Calculated properties

| Compound | Space group | System | experiment | Theory | Remark | Result |
|---|---|---|---|---|---|---|
| ordered ScGa₀.₅Al₂.₅ | No. 123 | - | - | DFT (r2SCAN) | - | ρ 3.61 g cm⁻³; formation energy ΔEcp relative to the most competing phases 0 meV/atom; cohesive energy per atom 4.09 eV per atom; electronic DOS g(EF) 0.30 per eV per atom |
| KMgBO₃ | No. 198 | temperature: 300 | - | hybrid DFT (HSE06) | - | κL along the highest-κL direction (BTE, HSE06, 300 K) 2.24 W/mK; average isotopically pure lattice thermal conductivity at 300 K (BTE, HSE06) 2.26 W/mK; proportion of heat-carrying phonon scattering due to 4-phonon interactions at 300 K (Peierls-Boltzmann equation, HSE06 hybrid functional) 11.0 %; phonon mean free path at which the normalized cumulative κL reaches 0.5 (BTE with HSE06, T = 300 K) 12.4 nm; lattice thermal conductivity κa at 300 K (Boltzmann transport, HSE06 hybrid functional) 2.24 W/mK; b-axis lattice thermal conductivity at 300 K (HSE06, phonon BTE) 2.24 W/mK |
| ScNiGa₂ | No. 63 | - | - | DFT (r2SCAN) | - | ΔEf -0.69 eV per atom |
| Ta3SiC | Cmcm | - | - | Eliashberg theory (on r2SCAN's linear response, with PBEsol's spin-orbit correction) | - | Sommerfeld constant from r2SCAN with any spin-orbit coupling correction included 7.92 mJ/(mol K²); r2SCAN superconducting critical temperature from the anisotropic Eliashberg equations with any spin–orbit coupling (SOC) correction applied 2.4 K; EPC constant λ 0.54; superconducting Tc within the isotropic approximation to Eliashberg theory 2.2 K; r2SCAN pairing gap variation over the Fermi surface, with spin-orbit correction if any 32 %; clean-limit London penetration depth (r2SCAN, with any spin-orbit correction) 68 nm |
| Eu₂FeH₆ | No. 225 | - | - | DFT (r2SCAN) | - | V/N 10.7 Å³ per atom |
| 1T-TiTe₂ | - | - | formation enthalpy = -50.9 kcal/mol | optB88-vdW | - | ΔEf -0.72 eV per atom |
| VCoAs | No. 216 | - | - | DFT (r2SCAN) | - | largest atomic magnetic moment 1.28 Bohr magnetons; net magnetization 0.28 T; modulus of the electron spin polarization P(EF) 100 % |
| CrWO₄ | No. 12 | temperature: 300 | - | Boltzmann equation in r2SCAN | - | mean relative phonon linewidth at 300 K (r2SCAN) 0.8 %; wave-like tunneling fraction of the lattice thermal conductivity at 300 K from the Boltzmann transport equation with r2SCAN 1.09 % |
| Zr2O | Pnnm | - | - | DFT (r2SCAN) | - | ρ(300 K) for 8 nm × 8 nm wire from r2SCAN 42.1 μΩ cm |
| GdBiFe2O6 | Pmn21 | - | - | HSEsol | the magnetic order is undecided | largest atomic magnetic moment 6.87 Bohr magnetons; net magnetization 0.00 T; FM stabilisation energy against the most favourable competing order -137 meV per magnetic atom |
| (10-14) Re₃B surface | No. 167 | - | - | DFT (r2SCAN) | - | E_surf 2.47 J m⁻² |
| Ge17Se3 | Pmma | - | - | hybrid DFT (HSE06) | - | calculated Eg^dir 0.26 eV; ρ 4.78 g cm⁻³; formation energy ΔEcp relative to the most competing phases 23 meV/atom |